Formula & Symmetry & Case & Method & Remark & Result \\
\hline
ZrAl₂O₅ & No. 63 & +1% biaxial strain in the (001) plane, other dimensions held & OFR2 & - & calculated band-gap energy 4.8 eV \\
ZrTi₄N₄ & No. 87 & - & DFT-HSE06 & - & calculated band-gap energy 0.0 eV \\
Sn₃Zn₃SbP₅ & No. 8 & - & DFT-PBEsol & doubtful: it relaxed to a cell whose proportions differ from the given one's by over 8% & D(E) averaged from about 0.4 eV below to about 0.4 eV above EF 0.139 states/eV per atom; alloy formation enthalpy from the R3m parent compounds ZnSnP₂ and ZnSnSb₂ 29.51 meV atom⁻¹ \\
Zn₂AuHf & No. 71 & - & WC & - & D(E) averaged from about 0.4 eV below to about 0.4 eV above EF 0.470 states/eV per atom \\
Mo₂LaB₂N & No. 139 & - & PET-OMAD-S (machine-learned potential) & without LO-TO splitting & highest-frequency Γ mode without LO–TO splitting 1231 cm⁻¹ \\
Al₂MgTe₄ & No. 166 & - & BEEF-vdW & - & elastic stiffness constant C13 4.25 GPa; elastic stiffness constant C33 17.64 GPa; elastic stiffness constant C44 0.91 GPa; Hill-averaged Poisson ratio 0.337 \\
GaVHf & No. 129 & - & PET-OMat-S (machine-learned potential) & without LO-TO splitting & highest-frequency Γ mode without LO–TO splitting 269 cm⁻¹ \\
ordered ZrW₀.₅Mo₀.₅ & No. 99 & - & DFT-r2SCAN & - & ρ_calc 10.08 g/cc; average nearest-neighbor distance ⟨dNN⟩ 2.811 Å; lattice parameter a 3.223 Å; c lattice constant 7.328 Å; ⟨d⟩ from the Zr site to its 13 NNs 3.123 Å \\
Ga₃Ge & No. 225 & - & PET-OMat-S (machine-learned potential) & - & elastic stiffness constant C11 50.84 GPa; elastic stiffness constant C12 51.26 GPa; elastic stiffness constant C44 4.27 GPa \\
Cr₅W₃ & No. 123 & - & DFT-PBEsol & - & bulk elastic modulus 295 GPa \\
PtCa₄ & No. 221 & - & DFT-PBEsol & - & lowest Γ-point phonon frequency excluding acoustic modes (imaginary reported as negative) 55.33 cm⁻¹ \\
ordered Cd₀.₂₅Hg₀.₅Zn₀.₂₅S & No. 8 & - & rev-vdW-DF2 & - & E_f -0.5 eV per atom \\
CuSiO₃ & No. 51 & - & r2SCAN+D3(BJ) & not the ground state; without LO-TO splitting & highest-frequency Γ mode without LO–TO splitting 1093 cm⁻¹ \\
PbSnHfBa₃O₉ & No. 156 & on the lattice of Ba3HfTiSnO9 & DFT-r2SCAN & - & low-frequency dielectric constant 21 \\
AgNaS & No. 129 & - & MACE-MPA-0 (machine-learned potential) & - & V/N 20 Å³/atom \\
In3GaP3As & Cm & +2.4% biaxial strain in the (001) plane, other dimensions held & DFT-HSE06 & without LO-TO splitting & highest-frequency Γ mode without LO–TO splitting 327 cm⁻¹ \\
InBiAu₂Cu & No. 156 & - & DFT-PBEsol & without LO-TO splitting & highest-frequency Γ mode without LO–TO splitting 157 cm⁻¹ \\
CoIr₃ & No. 221 & on the lattice of Ir3Rh & HSE12s & - & calculated band-gap energy 0.0 eV \\
YSc2In2N5 & Imm2 & - & DFT-PBEsol & - & V/N 12 Å³/atom \\
AgAuMg₂ & No. 119 & - & DFT-PBEsol & - & lowest Γ-point phonon frequency excluding acoustic modes (imaginary reported as negative) 90.87 cm⁻¹; basal-plane ρe-ph at 300 K 4.422 μΩ-cm; ρc (phonon-limited, 300 K) 8.084 μΩ-cm; electron-phonon coupling constant λ 0.186; mean free path of electrons at 300 K 27.51 nm \\
SrSnO3 & Imma & +2.25% shear strain between [010] and [100] & DFT-PBEsol & - & energy difference ΔE with respect to the unstrained lattice 1.059 meV atom⁻¹; shear stress σs 1.201 GPa \\
ordered Cd₀.₅Zn₀.₅Se₀.₂₅Te₀.₇₅ & No. 115 & - & Stillinger-Weber (force field) & - & bulk elastic modulus 52 GPa \\
Cs2Li4BiSb & Pmm2 & - & DFT-PBEsol & without LO-TO splitting & highest-frequency Γ mode without LO–TO splitting 387 cm⁻¹ \\
CsSrBiBr6 & P312 & -0.8% biaxial strain in the (11-20) plane & HISS & - & calculated Eg^dir 4.809 eV \\
BiTeF & No. 186 & - & DFT-PBEsol & without LO-TO splitting & highest-frequency Γ mode without LO–TO splitting 212 cm⁻¹ \\
CaSr3S4 & P4/mmm & - & LDA (VWN) & - & calculated Eg^dir 2.253 eV \\
LaNi3Zn2 & Cmmm & - & DFT-r2SCAN & - & electron-phonon coupling constant λ 0.354; mean free path of electrons at 300 K 5.549 nm \\
ordered In₀.₂Ga₀.₈As & No. 119 & - & DFT-r2SCAN & - & lowest Γ-point phonon frequency excluding acoustic modes (imaginary reported as negative) 51.79 cm⁻¹ \\
Al₂Mo₅TiC₄ & No. 156 & on the lattice of TiNb5Al2C4 & mBEEF & - & D(E) averaged from about 0.4 eV below to about 0.4 eV above EF 0.695 states/eV per atom \\
K4CdAs2 & R-3m & - & HSE06@PBE & - & calculated Eg^dir 1.344 eV \\
AgNiP & P4/nmm & on the lattice of MgNiP & DFT-PBEsol & - & D(E) averaged from about 0.2 eV below to about 0.2 eV above EF 0.694 states/eV per atom; Drude plasma energy ħω_p averaged over directions 5.511 eV; in-plane Drude plasma frequency 5.849 eV; c-axis Drude plasma frequency 4.764 eV; directionally averaged resistivity–mean free path product 8.136 10⁻¹⁶ Ω m²; ab-plane ρ × λ 7.338 10⁻¹⁶ Ω m² \\
Ru₂Mo₃Cr & No. 166 & +1.2% biaxial strain in the (11-20) plane & HISS & - & calculated band-gap energy 0.0 eV \\